Calculated properties

Compound; Space group; System; Functional; Remark; Result
o-HfO2; Pca21; H_i–Ti_Hf, charge 0, C1 symmetry, local vibrational mode: the 3rd highest of 3, a bend or wag of H across its bond to O; PBEsol at r²SCAN's lattice; may lie within the host's longitudinal optical band; harmonic wavenumber 758 cm-1
TiSi2; Fddd; randomly placed Ru atoms on Ti sites, 11.9 per 100 lattice sites, or 36% of the Ti sites; DFT (PBEsol); -; "root-mean-square displacement of the atoms from their lattice sites 0.06 Å; largest principal strain against the perfect crystal at equal volume (in any cell, uncertain by up to 2 points) 2.2 %"
CuAl2; I4/mcm; freestanding 1.1 nm (100) film, 11 atomic layers, Al termination on both faces, as-cut d12 = 1.09 Å to the subsurface Al layer, ordered H overlayer on the top face, coverage 3.5 atoms nm⁻², T = 300 K, I ∥ [010]; PBEsol on rescaled r²SCAN geometries; "not checked against measurements; partly reconstructed from the ideal cut"; "ballistic conductance per width (Fermi level shifted by -0.2 eV) 10.1 G₀/nm; ballistic conductance per width (Fermi level shifted by -0.1 eV) 10.4 G₀/nm; ballistic conductance per width (Fermi level shifted by +0.1 eV) 9.15 G₀/nm; ballistic conductance per width (Fermi level shifted by +0.2 eV) 9.29 G₀/nm"
amorphous Ga2O3 (a-Ga2O3); -; "nearest metal to an H on metal at an O vacancy holding one H (charge -1; with two electrons trapped on metals)"; LAK ΔSCF on r²SCAN geometries; "not checked against measurements; a learned potential made the glass; without the cell's charged background, about 0.2 eV higher per unit of positive charge; some sites aren't minima in HSE06; some sites include a lasting rearrangement of the glass"; "core-level Ga 2p binding-energy shift (relative to its element's mean in the defect-free film, mean over 24 sites where that is Ga) -0.27 eV; core-level Ga 2p binding-energy shift (relative to its element's mean in the defect-free film, lowest of 24 sites where that is Ga) -0.85 eV; core-level Ga 2p binding-energy shift (relative to its element's mean in the defect-free film, highest of 24 sites where that is Ga) 0.39 eV; core-level Ga 2p binding-energy shift (relative to its element's mean in the defect-free film, mean over the 7 sites where it's bonded to 3 O and 1 H) -0.25 eV; core-level Ga 2p binding-energy shift (relative to its element's mean in the defect-free film, mean over the 16 sites where it's bonded to 4 O and 1 H) -0.26 eV"
ZnInGaO4; R3m; Zr_Zn center, ordered model, q = +2, n_def = 1×10²⁰ cm⁻³, T = 300 K, BTE-RTA without phonon-carrier scattering; HSE06 (partly with r²SCAN force constants) + T-matrix and Boltzmann transport; "the same calculation in r2SCAN missed its lab check on dopants that give free carriers; the defect's scattering is probably a little low; the real, disordered material conducts heat much less well"; phonon mean free path (below which 50% of the heat is carried) 180 nm
substrate-free Hf0.5Zr0.5O2 film 3 cation layers thick, cut parallel to the (101) plane of the tetragonal P42/nmc crystal; -; indexing cell 3.6 × 3.6 × 5.2 Å, Hf–Zr alternating-plane order, in-plane strain relaxed, as-cut areas, bare faces; r²SCAN+rVV10; not checked against measurements; "mean bond length in cation layer 1 (counted from the face with the higher vacuum level) 2.149 Å; mean bond length in cation layer 2 (counted from the face with the higher vacuum level) 2.133 Å; mean bond length in cation layer 3 (counted from the face with the higher vacuum level) 2.147 Å"
SiH3 adsorbed on H-terminated Si(111), with one H on each top Si atom; -; coverage 0.87 per nm², reacted: SiH4 (with H from the surface, unbound); HSE06-D3//r²SCAN+rVV10; "not checked against measurements; other products may be lower"; reactive adsorption energy from the gas (negative if exothermic) -0.84 eV
HBr-adsorbed bixbyite Y2O3(111) (9.3 HBr/nm², initially bare); -; 1.94 nm² supercell; r²SCAN+rVV10; "a rebuilt layer, which a real surface needn't reach; from a provisional projection"; "mean ICOHP of the intact back bonds to Y before the modification (surface O bonded to 1 H of the added atoms) -4.11 eV; mean ICOHP of the intact back bonds to Y after the modification (surface O bonded to 1 H of the added atoms) -2.81 eV"
product complex of the gas-phase abstraction SiH(N(CH3)2)3 + O → Si(N(CH3)2)3 + OH; -; spin multiplicity 3; r²SCAN-D4//ωB97X-D3(BJ); not checked against measurements; enthalpy at 298 K relative to the separated reactants -88.0 kJ/mol
a-Al2O3/a-SiO2 stack; -; "O atom (bonded to 3 Al at 1.74 to 1.85 Å; 4.5 Å from the defect's centre; 5.3 Å into the amorphous Al2O3 from the interface) at an O vacancy (charge 0; 3.7 Å into the amorphous Al2O3 from the interface) in a stack"; hybrid DFT (HSE06); one small model of the interface; intrinsic-atomic-orbital (IAO) charge of O (ground state) -0.90 e
gas-phase reaction LaCp2(SH) → LaCp2 + SH; -; -; a collision-limit estimate on r²SCAN-D4//PBE0-D3(BJ); not checked against measurements; "log10 of an upper bound on the high-pressure rate constant in s⁻¹ (200 °C) -24.8; log10 of an upper bound on the high-pressure rate constant in s⁻¹ (300 °C) -17.4; log10 of an upper bound on the high-pressure rate constant in s⁻¹ (400 °C) -12.2"
α-cristobalite SiO2(101) with 4.9 single silanols per nm²; -; band of the Si-O stretch of OH bonded to Hf and Si (one mode per cell) at the reacting site before the step O-HfCl3* + H → O-HfCl2* + HCl (earlier: HfCl4 binds at O-H and loses Cl as HCl), 1.6 nm² cell; rev-vdW-DF2; "such values missed their lab check in r2SCAN+rVV10; less sure, as it couples to atoms that were held"; harmonic wavenumber 799 cm-1
4H-SiC; -; Ge_Si–B_C, 4H polytype, charge +1, spin 1, on the hexagonal site of Si and the quasi-cubic site of C, about C1 symmetry, nucleus: C with 4 Si at 1.88 to 1.90 Å, 3.04 Å from the atom with the most spin; PBEsol on HSE06 geometries; the ground state is unsure; "isotropic ¹³C hyperfine coupling a 3.69 MHz; axial ¹³C hyperfine coupling b (A∥ = a + 2b) 2.92 MHz; net spin on the atom (in its Voronoi cell) 0.070 electrons"
interfacial Bi at coincident Cu(111)/w-AlN(0001) (Al-terminated); -; area per solute 0.72 nm², supercell with 13:9 surface cells, rotation angle 13.9°, in-plane strains in AlN of -2.2% and -2.2%; DFT (r2SCAN); "not checked against measurements; an idealized interface, with no sites tried inside the AlN; the conductor would break within itself first"; free-surface segregation energy from a substitutional site in bulk Cu (negative if bound) (solute on the Cu fracture surface) -2.78 eV
TiF4 adsorbed on Al-terminated γ-TiAl(110) precovered with 8.8 CH3 per nm²; -; supercell area of 1.37 nm²; RPBE//rev-vdW-DF2; "the same calculation in rev-vdW-DF2 missed its lab check on clean surfaces; the surface itself rearranges; the layer rearranges into a higher form than its reference, and a lower one may exist; the layer has a lower arrangement that the search missed; the search may have missed a lower arrangement of the layer; may include a further rebuilding of the surface; the layer is metastable"; "adsorption energy (negative if bound) 0.28 eV; change in adsorption energy from the clean surface (positive if weaker) 1.77 eV"
Ru(CH2CHCHCH2)(CO)3* dissociation into Ru(CH2CHCHCH2)(CO)2* and CO* on H-precovered Ru(0001) (10.1 H/nm²); -; supercell area of 1.59 nm²; harmonic transition-state theory on r²SCAN+rVV10//rev-vdW-DF2; "the same calculation in rev-vdW-DF2 missed its lab check on clean surfaces' barriers; a ligand is bound by another atom than usual; the search may have missed a lower arrangement of the layer; may be too fast, as any rise to the separated fragments isn't counted"; "log10 of the forward rate constant in s⁻¹ (200 °C) 8.4; log10 of the forward rate constant in s⁻¹ (300 °C) 9.2; log10 of the forward rate constant in s⁻¹ (400 °C) 9.8"